First-principles data

Task: estimate the rev-vdW-DF2 result for the reaction MeCpH* → (MeCp)* + H* on Pt(111) (MeCpH: 1-methylcyclopentadiene) (remark: not checked against measurements).
Answer: Δ_rE for separately adsorbed species -0.16 eV

Q: What does RPBE//rev-vdW-DF2 give for the Ir adatom on O/Ir(211) at a precoverage of 11.0 O per nm² (simulation cell of 1.09 nm² in the surface plane) (remark: the same calculation in rev-vdW-DF2 missed its lab check on clean surfaces; the layer rearranges into a higher form than its reference, and a lower one may exist; an adsorbed state may be short-lived; the search may have missed a lower arrangement of the layer)?
A: The formation energy, Ir(s) reference is 0.67 eV and the change in adsorbate binding energy from the clean surface (positive = weakened, negative = strengthened) is 0.20 eV.

Q: What does r²SCAN+rVV10 give for a free-standing (010) film of 10 cation layers cut from β (C2/m) Ga2O3 (indexed on a 12.2 × 3.0 × 5.8 Å cell, with 7 H2O taken up on each face per 69 Å² cell) (remark: not checked against measurements)?
A: The surface stress f_xx (x along the 5.81 Å cell edge, tensile > 0) is -0.52 N/m, the diagonal component of the surface stress tensor perpendicular to the 5.81 Å lattice vector (tension taken as positive) is -0.84 N/m and the magnitude of the surface shear stress along the 5.81 Å cell edge is 0.34 N/m.

Task: estimate the transition-state theory on PBEsol with r²SCAN+rVV10's prefactor result for an individual Cu ad-atom on Cu(111) whose topmost layer has one in four atoms replaced by Pb (remark: not checked against measurements; the added element's arrangement is assumed; the prefactor is assumed, and may be tenfold off).
Answer: exchange rate per path with a surface atom at 25 °C 4.6e-05 s⁻¹, exchange rate per path with a surface atom at 100 °C 0.11 s⁻¹, exchange rate per path with a surface atom at 250 °C 730 s⁻¹ and exchange rate per path with a surface atom at 400 °C 98000 s⁻¹

Task: estimate the ωB97X-D3(BJ) result for the initial complex of MoO2Cl2 with Al(CH3)3 on the gas-phase ligand-exchange pathway to MoO2(CH3)Cl + Al(CH3)2Cl (in the singlet electronic state).
Answer: entropy minus the summed entropies of the isolated reactants, all at 1 bar and 298 K -180.7 J/(mol K), r(O–Al) for the extra bond linking the two reactants 1.95 Å, MBO(O–Al) for the additional bond between reactants 1 and 2 0.46 and sum of Hirshfeld atomic charges Σq over the fragment from reactant 1 0.11 e

Task: estimate the r²SCAN on HSE06 geometries result for C on Si's site next to a vacancy of O in alpha-quartz SiO2 (P3221) (charge +1, spin 1/2, about C1 symmetry, nucleus: Si with 3 O at 1.62 Å, with the most spin) (remark: this charge is never the stable one).
Answer: Voronoi spin population of the atom 0.690 electrons

Task: estimate the RPBE + defect scattering theory result for a Ti antisite on the Al site (Ti_Al) in Al2Ti (Cmmm) (Al 2b site, a < b) (remark: not checked against measurements; it's magnetic in only some functionals).
Answer: orientationally averaged specific residual resistivity (dilute limit) 32.1 μΩ cm per at.%

Q: What does DFT (PBEsol) give for polar orthorhombic ZrO2 (space group 29) with cation-site Y at 6.25% and compensating O vacancies on 1.56% of the O sublattice (uniform switching through the tetragonal structure, (111) film, ε_biax = 0%, one quasirandom Zr30Y2O63 cell) (remark: the same calculation in r2SCAN+rVV10 missed its lab check; real films switch at far lower fields)?
A: The intrinsic coercive field from the maximum slope of the switching path, forward is 7.4 MV/cm and the theoretical intrinsic coercivity from the steepest slope of the polarization-reversal path, backward is 6.0 MV/cm.

Q: What does HSE06 on r²SCAN geometries give for interstitial copper at the 90° Shockley partial with an gallium core in GaAs (F-43m) (Burgers vector 1/6⟨112⟩, line along ⟨110⟩, glide plane (111), core structure: glide set, with the double-period reconstruction, one defect per 16.0 Å of line) (remark: the same calculation in r2SCAN missed its lab check in Si; includes the potential of a charged line, which depends on the cell)?
A: The segregation energy to the dislocation with E_F at VBM + 0.45 eV, sign chosen so that positive means attraction is 0.88 eV and the segregation energy to the dislocation with E_F at VBM + 1.19 eV, sign chosen so that positive means attraction is 0.88 eV.

Q: What does HSE06//r²SCAN+rVV10 give for the removal of one surface atom as ZnCl2(g) on surface obtained by adsorbing 1.7 HCl per nm² on bare a-InGaZnO4 (lateral cell area of 1.16 nm²) (remark: not checked against measurements; a rebuilt layer, which a real surface needn't reach; an upper bound; one patch of a glass that a learned potential made)?
A: The minimum removal energy over the sites sampled, any ligands coming from the surface is 2.82 eV.

Task: estimate the RPBE//rev-vdW-DF2 result for VAl3(213) surface (I4/mmm) (outer planes as cut: Al/V/Al/Al at depths of 0.0/0.4/0.7/1.1 Å, axes: 3.8 × 3.8 × 8.3 Å) (remark: not checked against measurements).
Answer: E_vac − E_F 4.14 eV

Q: What does harmonic transition-state theory on r²SCAN+rVV10//rev-vdW-DF2 give for Zn(C2H5)F(a) → ZnF(a) + C2H5(a) on the ruthenium (0001) surface (remark: the same calculation in rev-vdW-DF2 missed its lab check on barriers; the saddle is mainly another motion than the bond's breaking)?
A: The log10(k_1/s⁻¹), forward step, T = 200 °C is 11.1, the log10(k_1/s⁻¹), forward step, T = 300 °C is 11.3, the log10(k_1/s⁻¹), forward step, T = 400 °C is 11.5, the log10 of the reverse reaction rate per site in s⁻¹ at unit coverages and 300 °C is 6.2 and the log10 of the reaction probability per incident gas molecule at 300 °C is 0.0.

Task: estimate the transition-state theory on r²SCAN-D4//PBE0-D3(BJ) result for the gas-phase reaction TiCp2Me2 + NH3 → TiCp2Me(NH2) + CH4 (remark: not checked against measurements; the barrier from the reactants' complex may be much higher).
Answer: log10 of the pseudo-first-order rate coefficient (s⁻¹) at 200 °C under 100 Pa of the co-reactant -11.1, log10 of the pseudo-first-order rate coefficient (s⁻¹) at 300 °C under 100 Pa of the co-reactant -8.8 and log10 of the pseudo-first-order rate coefficient (s⁻¹) at 400 °C under 100 Pa of the co-reactant -7.2

Task: estimate the r²SCAN with HSE06 band edges result for B in an interstitial position (B_i) in wurtzite GaN (P6_3mc) (μ_i = μ_i(pure element) for every species) (remark: a lower state may be missing; an unsure finite-size correction; not checked against measurements).
Answer: formation energy for E_F in the middle of the band gap 3.27 eV and ground-state defect charge for E_F − E_V = E_g/2 3 e

Q: What does scalar-relativistic r²SCAN give for the isolated neutral Mg–Fe diatomic system (lowest-energy spin-unrestricted solution found)?
A: The ⟨S²⟩ at 0.45 Å is 0.00, the ⟨S²⟩ at 0.5 Å is 0.00, the ⟨S²⟩ at 0.6 Å is 0.00, the ⟨S²⟩ at 0.7 Å is 0.00, the ⟨S²⟩ at 0.8 Å is 0.00 and the ⟨S²⟩ at 0.9 Å is 0.00.

Task: estimate the HSE06 on r²SCAN+rVV10 geometries result for ZrO2:Ti (18.8 cat%) in the monoclinic P21/c phase (no applied stress, one SQS realization with cell contents Zr26Ti6O64) (remark: not checked against measurements).
Answer: E − E_Pca2_1 -70.4 meV per formula unit

Q: What does LAK on r²SCAN geometries give for a Zn atom (bonded to 4 O and 1 H; to 5 O without the defect; 1.86 Å from the defect) at interstitial H (charge -1; as H on metal; nearest metals Zn at 1.6 Å, Zn at 1.9 Å, In at 2.9 Å, Zn at 3.0 Å and Zn at 3.0 Å) in amorphous In-Zn oxide (In:Zn = 1:3) (remark: such values missed their lab check; a learned potential made the glass; usually not the lowest form at this charge)?
A: The zinc-67 quadrupolar coupling C_Q is -3.9 MHz.

Task: estimate the r²SCAN + T-matrix and Boltzmann transport result for W incorporated on the Al sublattice (W_Al) in sapphire (Al2O3) (1×10^20 uncharged defects per cm³, each with 3 unpaired electrons, mean over directions) (remark: this method missed its lab check; leaves out scattering by the defect's spin or reorientation; may not be converged in the phonon mesh).
Answer: lattice thermal conductivity κ_L at 300 K in the mass-only approximation for defect scattering 27.9 W/(m K) and κ_L (300 K, defect IFC perturbation only) 34.9 W/(m K)

Q: What does B2GP-PLYP-D3(BJ)//ωB97X-D3(BJ) give for the gas-phase EI fragmentation NbF5(NH3) + e⁻ → [NbF4(NH3)]⁺ + F + 2e⁻ (remark: not checked against measurements)?
A: The thermodynamic threshold (T = 0 K) is 12.59 eV.

Task: estimate the r²SCAN+rVV10 result for 4L-WS2 with an AbA–BcB–CaC–AbA stacking sequence (stacking written from the bottom layer up, anion sites capitalized, field-effect doping with two symmetric gates, 300 K electronic temperature, no relaxation upon doping) (remark: not checked against measurements).
Answer: layer-resolved carrier fraction (layer 1 from the bottom, n_e = 0.3×10¹³ cm⁻²) 0.44, layer-resolved carrier fraction (layer 2 from the bottom, n_e = 0.3×10¹³ cm⁻²) 0.32, layer-resolved carrier fraction (layer 3 from the bottom, n_e = 0.3×10¹³ cm⁻²) 0.18, layer-resolved carrier fraction (layer 4 from the bottom, n_e = 0.3×10¹³ cm⁻²) 0.05, layer-resolved carrier fraction (layer 1 from the bottom, n_e = 1×10¹³ cm⁻²) 0.40 and layer-resolved carrier fraction (layer 2 from the bottom, n_e = 1×10¹³ cm⁻²) 0.29

Task: estimate the r2SCAN meta-GGA result for an O atom (bonded to 3 In and 1 Zn; 3.80 Å from the defect) at interstitial H (charge +1; as a hydroxyl; nearest metals In at 2.4 Å, In at 2.6 Å, In at 2.8 Å, In at 2.9 Å and In at 3.4 Å) in amorphous indium gallium zinc oxide with an atomic ratio of In:Ga:Zn = 3:1:2 (remark: not checked against measurements; a learned potential made the glass; without the cell's charged background, about 0.2 eV higher per unit of positive charge; with the core hole its sign may differ).
Answer: initial-state O 1s binding energy relative to the average for oxygen in the defect-free film 0.02 eV and initial-state chemical shift of the O 1s XPS binding energy from the same atom's defect-free value -0.10 eV

Task: estimate the r2SCAN meta-GGA result for an O atom (bonded to 3 Ga at 1.84 to 1.91 Å) in amorphous In-Ga-Zn oxide (In:Ga:Zn = 1:4:1) (defect-free, quenched sample 2) (remark: such values missed their lab check; a learned potential made the glass).
Answer: electric quadrupole coupling constant C_Q of the O-17 nucleus 5.62 MHz and quadrupolar asymmetry parameter η_Q 0.34

Q: What does optB88-vdW//r²SCAN+rVV10 give for bis(diethylamino)silane adsorbed on a full inhibitor layer of aniline (bound by aniline → C6H6N* + ½ H2; 2.0 per nm²) on bare (110) face of tungsten (lateral cell area: 1.48 nm²) (remark: not checked against measurements)?
A: The molecular E_ads, negative for exothermic adsorption is -1.76 eV.

Q: What does RPBE on rescaled PBEsol geometries give for NiSi2(113) surface (fluorite structure, unreconstructed, terrace ending in a whole Si-Ni-Si layer, vicinal to (111), lowest-energy edge termination in PBEsol at midway chemical potentials, whose least coordinated atom is Si with 5 neighbours, stoichiometric) (remark: not checked against measurements)?
A: The E_vac − E_F is 4.78 eV.

Q: What does r2SCAN meta-GGA give for non-polar orthorhombic (Pbcn) HfO2 (stress-free)?
A: The shortest axis of the pseudocubic unit cell is 4.905 Å, the intermediate pseudocubic lattice parameter is 5.222 Å and the pseudocubic long-axis length is 5.740 Å.

Q: What does r²SCAN+rVV10 give for one H2O molecule in amorphous Si40C44H60 (SiC:H, [H] = 42 at.%) (static, min.-energy site, 1 cell, d(center–nearest atom) = 2.37 Å in pristine glass, min. contact d(H···H) = 1.56 Å) (remark: the glass is a bond-switching model)?
A: The guest harm. vib. freq. (highest, glass fixed) is 3680 cm^-1, the 2nd highest harmonic vibrational wavenumber of the guest in the rigid glass is 3590 cm^-1, the 3rd highest harmonic eigenfrequency of the guest with the glass immobilised is 1590 cm^-1, the 4th largest harmonic wavenumber of the guest species with the host immobilized is 430 cm^-1, the 5th largest harmonic wavenumber of the guest species with the host immobilized is 400 cm^-1 and the 6th largest harmonic wavenumber of the guest species with the host immobilized is 350 cm^-1.

Q: What does r²SCAN+rVV10 give for the reaction Si-N + HBr → Si-Br + H-N of one molecule with one Si-N bond in a-SiCN:H (39 at.% H, Si36N22C28H54) (at one 1.76 Å bond picked for a low transition state, with the attacked Si bonded to 1 H, 1 N and 2 C, and the leaving N to 3 Si at angles of 112° and 128° to the bond, in the product) (remark: the glass is a bond-switching model)?
A: The internuclear distance r between the attacked silicon and the leaving nitrogen is 2.75 Å, the distance of the molecule's bromine atom from the attacked silicon atom is 2.31 Å, the distance between the Br of the molecule and the transferred H is 2.33 Å and the r(leaving N···transferred H) is 1.02 Å.

Q: What does HSE06 hybrid DFT give for Pca21-phase ZrO2 doped with 6.25% Gd and 6.25% Ga (cation-site basis) and containing 3.12% compensating O vacancies (O-site basis) (no applied stress, one SQS realization with cell contents Zr28Gd2Ga2O62) (remark: not checked against measurements; 4f levels left out)?
A: The computed electronic band gap (counting any defect levels) is 5.21 eV.

Task: estimate the HSE06 on r²SCAN+rVV10 geometries result for Ba-doped Sr2TiO4 (Ruddlesden-Popper phase, 1 Sr replaced per 4 formula units) (unstressed P4mm structure) (remark: not checked against measurements).
Answer: computed electronic band gap 3.52 eV

Task: estimate the harmonic transition-state theory on optB88-vdW//rev-vdW-DF2 result for the loss of one N atom from adsorbed NH2N to the Rh(111) surface, leaving NH2* and N* (remark: the same calculation in rev-vdW-DF2 missed its lab check on barriers).
Answer: log10(k_1/s⁻¹), forward step, T = 200 °C 5.1, log10(k_1/s⁻¹), forward step, T = 300 °C 6.4, log10(k_1/s⁻¹), forward step, T = 400 °C 7.4 and log10 of the reverse reaction rate per site in s⁻¹ at unit coverages and 300 °C -2.3

Task: estimate the CCSD(T)//ωB97X-D3(BJ) result for the gas-phase EI fragmentation CHBr3 + e⁻ → [CHBr2]⁺ + Br + 2e⁻.
Answer: thermodynamic threshold (T = 0 K) 10.60 eV

Q: What does HSE06 ΔSCF on r²SCAN+rVV10 geometries give for a C atom (bonded to 3 H and N; one of 2 alike) of intact adsorbed SiH3(NMe2) on bare Si(100), with buckled dimers (p(2×2)) (coverage 0.85 per nm²) (remark: its lab check passed, but had no case like this; at best metastable, as a reacted form is lower)?
A: The BE(C 1s) relative to E_vac of the surface prior to adsorption (single-line experimental calibration) is 290.99 eV.